Within r2SCAN+rVV10, tetragonal (P42/nmc) Hf0.75Zr0.25O2 with Sr on 3.12% of the cation sites and compensating vacancies on 1.56% of the O sites (stress-free, one quasi-random Hf23Zr8SrO63 cell) (remark: the tetragonal cell is distorted, and is tetragonal only on average) is found to have a ρ of 9.228 g/cm3 and an effective IR-active phonon frequency of 246 cm⁻¹.
A C vacancy in 4H-SiC (on the quasi-cubic site of C, net spin 1 μB at charge +1 and 0 μB at charge 0, in a metastable form at charge 0) was studied in DFT-r2SCAN (remark: a lower electronic state was found; such values missed their lab check), where its PL FWHM (0 K, electron capture, initial charge +1) equals 0.38 eV and its PL band width W(0 K) for hole capture by the 0 state equals 0.43 eV.
gaseous TiHCl3 (name: trichlorohydridotitanium) was studied in ωB97M-V without VV10//ωB97X-D3(BJ) (remark: not checked against measurements), where its static isotropic electronic polarizability α_iso equals 11.9 Å^3.
Within ωB97M-V//PBE0-D3(BJ), the gas-phase reaction InH2(nPr) → InH3 + propene (remark: not checked against measurements) is found to have a ΔH‡_298K for a single step of 135.4 kJ/mol, a G_TS − G_reactants at 298 K and 1 bar, single step of 140 kJ/mol, a G_TS − G_reactants at 500 K and 1 bar, single step of 142 kJ/mol and a G_TS − G_reactants at 700 K and 1 bar, single step of 144 kJ/mol.
Within LAK on r2SCAN geometries, an O atom (bonded to 1 In, 1 Ga and 2 Zn; 3.94 Å from the defect) at interstitial H (charge -1; as H on metal; nearest metals Zn at 1.6 Å, Zn at 1.7 Å, Ga at 2.7 Å, Zn at 3.1 Å and In at 3.1 Å) in low-density non-crystalline InGaZnO4 (mass density 5.24 g/cm³) (remark: such values missed their lab check; a learned potential made the glass; usually not the lowest form at this charge) is found to have a C_Q(¹⁷O) of 2.17 MHz.
Within r2SCAN + Landauer transport, the Σ3 (110) twist grain boundary in CsCl-type RuAl (remark: this method missed its lab check on pure metals' clean boundaries) is found to have a RA product of 1.03 fΩ m², a mean electron reflection probability of 58.4 % and a Landauer–Büttiker conductance per unit area of 0.5664 ×10¹⁵ S/m².
the gas-phase ligand exchange WOCl4 + Al(N(CH3)2)3 → WO(N(CH3)2)Cl3 + Al(N(CH3)2)2Cl was studied in ωB97X-D3(BJ), where its length of the reacting W–Cl bond in the first reactant equals 2.28 angstrom, its Mayer's bond order for the reacting tungsten-chlorine bond in the first-listed reactant equals 1.10, its atomic charge of W in the first reactant from Hirshfeld population analysis equals 0.69 e, its r(Al-N) for the reacting bond of reactant 2 equals 1.78 angstrom, its MBO(Al–N) for the reacting bond in the second reactant equals 1.11 and its Hirshfeld charge on Al in the second reactant equals 0.58 e.
Within PBEsol ΔSCF on r2SCAN+rVV10 geometries, an O atom (in C2H7HfO3; bonded to C and Hf, and to Hf of the surface; one of 2 alike) of the adsorbed product of the step O-Hf(OMe)3* + H2O → O-Hf(OH)(OMe)2* + MeOH (earlier: Hf(OMe)4 monomer binds at O-H and loses OMe as MeOH) on hydroxylated monoclinic HfO2 (-111) facet with 2.3 terminal OH and 2.3 μ-OH groups per nm² (coverage 0.76 per nm²) (remark: not checked against measurements; the product may have lower forms) is found to have an O 1s binding energy shift relative to O bonded to C and Hf in gas-phase Hf(OMe)4 of 0.02 eV.
A freestanding 1.24 nm thick membrane with (111) surface orientation, made of orthorhombic TiSi2 (Fddd, no. 70) (with a the shortest axis and c the longest, 20 atomic layers, both faces Si-terminated and cut 0.28 Å above the next Si layer, 300 K, current along [1-10]) was studied in DFT-r2SCAN (remark: not checked against measurements; partly reconstructed from the ideal cut), where its G_ball/W equals 7.37 G₀/nm, its area-normalized ballistic conductance equals 0.460 ×10¹⁵ S/m², its ballistic conductance per area normalized to the bulk value equals 0.740 and its conductivity relative to bulk at the same constant relaxation time equals 0.395.
Within ωB97X-D3(BJ), the transition state of the gas-phase silylation Ru(EtCp)2 + SiH4 → Ru(EtCp)(SiH3) + EtCpH (singlet path, step 2 of 2; EtCpH: 1-ethylcyclopentadiene) is found to have a magnitude of ν_imag of 767 cm⁻¹, a ruthenium–hydrogen interatomic distance for the additional bond joining the reactants of 1.65 angstrom, a Ru-H Mayer bond order (extra bond between the reactants) of 0.51 and a sum of Hirshfeld charges on the atoms of the first reactant of 0.22 e.
gaseous Mo(NtBu)2H2 (name: bis(tert-butylimido)dihydridomolybdenum) was studied in ωB97M-V//ωB97X-D3(BJ), where its energy of the relaxed cation relative to the cation at the neutral geometry equals -0.62 eV and its anion relaxation energy (E_relaxed − E_neutral geometry) equals -0.43 eV.
Within r2SCAN+rVV10, Na/Y co-substituted wurtzite ZnO with cation-site fractions of 8.33% Na and 8.33% Y (stress-free, one quasi-random Zn40Na4Y4O48 cell) (remark: not checked against measurements) is found to have an a-axis lattice constant of 3.311 angstrom and a c-axis lattice parameter of 5.195 angstrom.
the first intermediate in the aqueous cleavage of the Si-H bond of SiF3-H by F⁻ (3 further explicit waters, etchant at 1 mol/L, associative path; at this point: adduct) was studied in ωB97M-V/SMD//B3LYP-D4, where its Si-H Wiberg bond order (bond to the leaving group) equals 0.83, its intrinsic atomic orbital (IAO) charge on the Si center equals 1.80 e and its net atomic charge of the leaving H from IAO population analysis equals -0.24 e.
OH/Ir(111) was studied in rev-vdW-DF2, where its shortest interfacial O–Ir bond, adsorbate O to surface Ir equals 2.15 angstrom and its O–H bond length in the adsorbate equals 0.98 angstrom.
Within DFT-HSE06, O at a substitutional site in cubic C (Fd-3m, no. 227) (in its lowest form at each charge) is found to have a change in defect formation energy at -1.5% volumetric strain under hydrostatic deformation, charge state +1, Fermi level at the VBM of 116 meV, a change in defect formation energy at +1.5% volumetric strain under hydrostatic deformation, charge state +1, Fermi level at the VBM of -116 meV, a formation energy relative to the unstrained crystal at -2% biaxial strain in the (001) plane, most stable orientation, defect charge +1, Fermi energy at the valence band edge of 389 meV, a formation energy relative to the unstrained crystal at +2% biaxial strain in the (001) plane, most stable orientation, defect charge +1, Fermi energy at the valence band edge of -44 meV, an E_form(ε = -1%) − E_form(ε = 0), uniaxial σ ∥ [110], q = +1, E_F = E_V, lowest-energy orientation of 40 meV and an E_form(ε = +1%) − E_form(ε = 0), uniaxial σ ∥ [110], q = +1, E_F = E_V, lowest-energy orientation of -86 meV.
Within ωB97X-D3(BJ), gaseous In(NMe2)2 (name: bis(dimethylamido)indium) is found to have an In partial atomic charge (Hirshfeld) of 0.41 e, a Hirshfeld charge on each NMe2 ligand of -0.20 e, a Hirshfeld spin density on In of 0.61 and a Hirshfeld spin population summed over the atoms of each NMe2 ligand of 0.20.